[revPBE] tin selenide SnSe₂, two-dimensional (2D) nanosheet: valence band maximum below the vacuum level = 6.02 eV
[PBE0@PBE] BiSbSeTe₂, two-dimensional (2D) nanosheet, -3% equibiaxial in-plane strain (remark: doubtful: the step to a band edge, which was taken from another method's bands, may not hold here): valence band maximum below the vacuum level = 5.23 eV
[DFT-r2SCAN] hafnium platinum selenide HfPtSe₄, two-dimensional (2D) nanosheet: valence band maximum below the vacuum level = 5.81 eV
[DFT-PBEsol] tin sulfide SnS₂, two-dimensional (2D) nanosheet, +1.6% uniaxial strain along the shortest lattice vector, other dimensions fixed: valence band maximum below the vacuum level = 6.79 eV
[DFT-PBE] Sb₄Ga₂Se₆Te₃, two-dimensional (2D) nanosheet, +4% equibiaxial in-plane strain (remark: doubtful): valence band maximum below the vacuum level = 5.01 eV
[PW91] BN, sheet, +2.4% biaxial strain in its plane: valence band maximum below the vacuum level = 5.95 eV
[DFT-r2SCAN] Al₆Te₃SeS₂, two-dimensional (2D) nanosheet (remark: doubtful): valence band maximum below the vacuum level = 5.71 eV
[DFT (LDA)] zirconium tin sulfide ZrSn₃S₈, two-dimensional (2D) nanosheet, uniaxial ΔL/L_0 = -1.5% along the in-plane direction orthogonal to a shortest lattice vector: valence band maximum below the vacuum level = 6.82 eV
[HSE03] molybdenum telluride MoTe₂, two-dimensional (2D) nanosheet: valence band maximum below the vacuum level = 5.13 eV
[DFT (LDA)] GeSb₂Te₄, two-dimensional (2D) nanosheet (remark: doubtful): valence band maximum below the vacuum level = 5.27 eV
[DFT-PBE] ordered PbS₀.₅Se₀.₅, two-dimensional (2D) nanosheet (remark: doubtful): valence band maximum below the vacuum level = 4.42 eV
[DFT (LDA)] Ge4P2BrCl, sheet, +6% uniaxial strain in its plane, at right angles to a shortest lattice vector, other dimensions held (remark: doubtful): valence band maximum below the vacuum level = 5.62 eV